underdense amorphous InGaZnO<sub>4</sub> of density 5.24 g/cm³, Ga atom (neighbours O at 1.89, 1.89, 1.97 and 2.01 Å; H at 1.62 Å; nearest metal Zn at 2.93 Å; 1.62 Å from the defect) at interstitial H (charge -1; as H on metal; nearest metals Ga at 1.6 Å, Zn at 2.4 Å, Zn at 2.4 Å, Zn at 2.8 Å and In at 3.0 Å) / LAK on r²SCAN geometries (remark: such values missed their lab check; a learned potential made the glass; usually not the lowest form at this charge) / quadrupole coupling C_Q of ⁷¹Ga -22.5 MHz / field-gradient asymmetry η 0.60